Simulation summary

Q: What does DFT (r2SCAN) give for a Zn atom (bonded to 4 O; 2.51 Å from the defect) at interstitial H (charge +1; as a hydroxyl; nearest metals Ga at 2.4 Å, Zn at 2.5 Å, Zn at 2.7 Å, Zn at 2.7 Å and Zn at 3.2 Å) in a-InGaZnO₄ at a low density of 4.75 g/cm³ (remark: such values missed their lab check; a learned potential made the glass)?
A: The quadrupole coupling C_Q of ⁶⁷Zn is 24.6 MHz and the field-gradient asymmetry η is 0.24.